Calculated properties

| formula | case | theory | remark | result |
|---|---|---|---|---|
| H interstitial near the Si3N4/GaN(1-100) interface | 3.4 Å into the amorphous Si3N4 from interface 2, bonded to 1 N at charge +1, bonded to 1 Si at charge -1 | HSE06 hybrid DFT | one site in one model | net spin magnetic moment in charge state -1 0.00 Bohr magnetons; nearest-neighbor distance of the H atom, to Si, charge state -1 1.425 Å; intrinsic atomic orbital (IAO) partial charge of H in charge state -1 -0.15 e |
| Ta substituting for Hf near the a-HfO2/a-SiO2 interface | 0.1 Å into the amorphous HfO2 from interface 2, at a site bonded to 7 O | HSE06 hybrid DFT | one site in one model | net spin magnetic moment in charge state -4 1 Bohr magnetons; nearest-neighbor distance of the Ta atom, to O, charge state -4 1.897 Å; intrinsic atomic orbital (IAO) partial charge of Ta in charge state -4 1.12 e; largest local magnetic moment by Hirshfeld analysis, on Ta, charge state -4 0.57 Bohr magnetons |
| Al vacancy near the interface of Si3N4 deposited on the polar faces of Al0.25Ga0.75N | 5.8 Å into the Al0.25Ga0.75N from interface 1, the metal face, (0001), of Al0.25Ga0.75N against Si3N4, at a site bonded to 4 N | HSE06 hybrid DFT | one site in one model | net spin magnetic moment in charge state 0 3 Bohr magnetons; nearest N–N spacing across the vacancy for q = 0 3.40 Å; largest local magnetic moment by Hirshfeld analysis, on N, charge state 0 0.62 Bohr magnetons |
| a Si dangling bond (backed by three C) with N in place of the Si near the interface of SiO2 on the polar faces of 4H-SiC (model 3) | 0.7 Å into the 4H-SiC from interface 1, the Si face, (0001), of 4H-SiC against SiO2 | HSE06 hybrid DFT | one site in one model; the defect moves or rebonds away from this site | net spin magnetic moment in charge state +2 0.00 Bohr magnetons; nearest-neighbor distance of the N atom, to C, charge state +2 1.340 Å; intrinsic atomic orbital (IAO) partial charge of N in charge state +2 0.04 e |
| O vacancy with extra H and F, near the a-SiO2/a-InGaZnO4 interface | 1.2 Å into the amorphous InGaZnO4 from interface 2 | HSE06 hybrid DFT | one site in one model | net spin magnetic moment in charge state +2 0.00 Bohr magnetons |
| an As dangling bond (backed by one Al, one Ga and one In) with added O near the interface of Al2O3 on As-terminated In0.5Ga0.5As(001) | 0.8 Å into the In0.5Ga0.5As from interface 2, the lower As-terminated (001) face of In0.5Ga0.5As against Al2O3 | HSE06 hybrid DFT | one site in one model; the passivant also bonds to other atoms | net spin magnetic moment in charge state +1 0.00 Bohr magnetons; nearest-neighbor distance of the O atom, to Al, charge state +1 1.711 Å; intrinsic atomic orbital (IAO) partial charge of O in charge state +1 -0.84 e |
| interstitial tin impurity in amorphous hydrogenated silicon-rich nitride (SiN:H, 13% H) | charge 0, mean over cells' lowest sites | r2SCAN meta-GGA | the glass is a bond-switching model | total spin moment M_tot 0.0 Bohr magnetons |
| extra F atom at an interstitial site near the amorphous HfO2/amorphous In3GaZn2O8 interface | 0.6 Å into the amorphous HfO2 from interface 2, bonded to 1 Hf at charge +1, bonded to 2 Hf at charge -1 | HSE06 hybrid DFT | one site in one model | net spin magnetic moment in charge state -1 0.00 Bohr magnetons; nearest-neighbor distance of the F atom, to Hf, charge state -1 2.067 Å; intrinsic atomic orbital (IAO) partial charge of F in charge state -1 -0.53 e |
| O vacancy with added H and F near the interface of Si4O5N2 on Si(001) | 0.3 Å into the amorphous Si4O5N2 from interface 1 | HSE06 hybrid DFT | one site in one model; its depth differs with its charge | net spin magnetic moment in charge state +1 1 Bohr magnetons; largest local magnetic moment by Hirshfeld analysis, on Si, charge state +1 0.55 Bohr magnetons |
| a Si dangling bond (backed by three O) with added O near the interface of SiO2 on Si0.75Ge0.25(110) strained to Si | 4.3 Å into the amorphous SiO2 from interface 2 | HSE06 hybrid DFT | one site in one model | net spin magnetic moment in charge state -1 0.00 Bohr magnetons; nearest-neighbor distance of the O atom, to Si, charge state -1 1.528 Å; intrinsic atomic orbital (IAO) partial charge of O in charge state -1 -1.04 e |
| Zn substituting for Al near the a-Al2O3/a-InGa3Zn2O8 interface | 4.8 Å into the amorphous Al2O3 from interface 2, at a site bonded to 5 O | HSE06 hybrid DFT | one site in one model | net spin magnetic moment in charge state -1 0.00 Bohr magnetons; nearest-neighbor distance of the Zn atom, to O, charge state -1 1.931 Å; intrinsic atomic orbital (IAO) partial charge of Zn in charge state -1 1.56 e |